wurtzite MgTe in P63mc, +2% biaxial strain in the (0001) plane by DFT (PBEsol) => strain energy 4.989 meV per atom, avg. in-plane stress (+ = tension) 1.154 GPa
CdGa2O4 in I-4 by MACE-MPA-0 (machine-learned potential) => E$_{form}$ -1.8 eV/atom; vs measured: CdGa2O4 (cubic): formation enthalpy = -1355.6 kJ/mol (298 K)
Mg$_{2}$GeSiN$_{4}$ in Pc, -1.6% axial strain in the [100] direction by DFT (PBEsol) => longest center-to-vertex distance in the N coordination polyhedron 2.101 angstrom, mean lateral strain ε$_{lat}$ 0.370 %
CuBiS$_{2}$ in Pnma, +1.5% axial strain in the [100] direction by DFT (PBE) => effective mass of electrons 0.44 m_0
Mg$_{3}$ZnN in Pm$\bar{3}$m by SCAN => calculated band gap 0.0 eV
ordered Ge$_{0.75}$Si$_{0.25}$O$_{2}$ in P2, +4.5% axial strain in the [100] direction by DFT (PBE) => calculated band gap 1.9 eV
Zr$_{3}$SiO$_{8}$ in P2/m by DFT (PBEsol) => volume 12 Å3/atom
MgPdGa6 in P4/mmm by MS2 => electronic density of states near the Fermi level (within about 0.2 eV) 0.264 states/eV per atom
Fe$_{2}$Ni in Fd$\bar{3}$m by PW91 => E$_{form}$ 0.2 eV/atom
HfS$_{2}$, two-dimensional structure by DFT (PBEsol) => calculated band gap 1.1 eV
Ge$_{2}$ZrO$_{6}$ in Immm by r2SCAN meta-GGA => mass per unit volume 6.132 g/cm³, mean distance to the closest neighbouring atom 1.935 angstrom, cell parameter a 3.904 angstrom, b-axis length 4.929 angstrom, length of lattice vector c 9.357 angstrom, mean distance between the germanium site and the 8 closest atoms 2.116 angstrom
hcp Cu, (11$\bar{2}$0) biaxial strain, ε = +1.2% by DFT (PBE) => electronic density of states near the Fermi level (within about 0.2 eV) 0.329 states/eV per atom, average Fermi velocity 9.554 10⁵ m/s, avg. in-plane stress (+ = tension) 2.391 GPa